Within r²SCAN, a neutral Au vacancy (next to 3 Au, 4 Ca, 3 In and 1 Pd) in Ca2PdAu3In2 (space group P3m1) (32-atom cell) is found to have a mean density of states in a window of roughly ±0.4 eV centred on E$_{F}$ of 0.431 states/eV per atom. Within HISS, Cu$_\text{Ag}^{×}$ (next to 6 Ag and 6 Cu) in Ag$_{5}$Cu$_{4}$ (space group P31m, no. 157) (simulation box of 27 atoms) (remark: doubtful) is found to have a mean density of states in a window of roughly ±0.4 eV centred on E$_{F}$ of 0.248 states/eV per atom. A neutral Ir vacancy (next to 10 Ir and 2 Si) in Ir7Si (space group Fm-3m) (32-atom cell) was studied in HSE (remark: doubtful: the k-mesh, or the interpolation on it, may be too coarse), where its mean density of states in a window of roughly ±0.4 eV centred on E$_{F}$ equals 0.509 states/eV per atom. GaRh$_{4}$Sc$_{2}$Zn (space group P4/mmm, no. 123) was studied in GGA-PBEsol, where its mean density of states in a window of roughly ±0.4 eV centred on E$_{F}$ equals 0.341 states/eV per atom.